Computed values

With PET-OMat-S (machine-learned potential), we obtain for NaIn<sub>2</sub>I<sub>2</sub>Cl in C2/c (remark: doubtful: the cell and its end members may not have kept one structure) a mixing enthalpy with respect to Immm NaIn<sub>2</sub>I<sub>3</sub> and Immm NaIn<sub>2</sub>Cl<sub>3</sub> of -1.866 meV/atom.